Task: estimate the r2SCAN+DMFT on the frontier bands at 600 K result for Ni-diopside (CaNiO$_{6}$Si$_{2}$) (bands: r2scan, kelvin: 600).
Answer: instantaneous m$_{loc}$ along one axis (DMFT, frontier bands) 2 μ_B

Task: estimate the r2SCAN+DMFT on the frontier bands at 600 K result for CaO$_{2}$V [R$\bar{3}$m] (bands: r2scan, kelvin: 600).
Answer: instantaneous m$_{loc}$ along one axis (DMFT, frontier bands) 2.97 μ_B